r²SCAN run on Co [Fm-3m] finished: Debye temperature derived from elastic moduli = 520.6 K [measured: Debye temperature = 410 K (cubic)]
GFN1-xTB (tight binding) run on SiGe2 [C2221] finished: Debye temperature derived from elastic moduli = 348.3 K
r²SCAN run on MgSnCl6 [P312] finished: Debye temperature derived from elastic moduli = 299.3 K
r²SCAN run on KCN [Pmmn] finished: Debye temperature derived from elastic moduli = 233.5 K [measured: KCN (NaCl structure, Fm-3m): Debye temperature = 123 K (from elastic constants, from measured elastic constants)]
MACE-MPA-0+D3(BJ) (machine-learned potential) run on Al4Ga2P3As3 [Pm] finished: Debye temperature derived from elastic moduli = 391.0 K
HSE run on FrCrSe2 [R-3m] finished: Debye temperature derived from elastic moduli = 229.2 K
HISS run on MoPtAu [Cmmm] finished: Debye temperature derived from elastic moduli = 305.5 K
r²SCAN run on Sn3Pb2O8 [C2/m], at the lattice parameters of Ca2Sn3O8 finished: Debye temperature derived from elastic moduli = 255.7 K
GGA-PBEsol run on MgCuGaTe3 [Cm], on the lattice of MgCuInTe3 finished: Debye temperature derived from elastic moduli = 207.0 K
GGA-PBEsol run on NiCoZr [Cmcm] finished: Debye temperature derived from elastic moduli = 364.7 K
SG4 run on SnO2 [Pbca] finished: Debye temperature derived from elastic moduli = 470.8 K [measured: SnO2 (rutile, P42/mnm): Debye temperature = 563 K]
GGA-PBEsol run on Ru2Mn2Ti2ZrHf [P-4m2] finished: Debye temperature derived from elastic moduli = 397.3 K
GGA-PBEsol run on Sn3Mg2O8 [C2/m], at the lattice parameters of Mg2Ru3O8 finished: Debye temperature derived from elastic moduli = 398.0 K
GGA-PBEsol run on Ru2MoW [P4/mmm] finished: Debye temperature derived from elastic moduli = 430.9 K
r²SCAN run on Sn3Rb2Te5 [C2/m] finished: Debye temperature derived from elastic moduli = 126.9 K
GGA-PBEsol run on Ti2NiTe4 [C2/m] finished: Debye temperature derived from elastic moduli = 284.6 K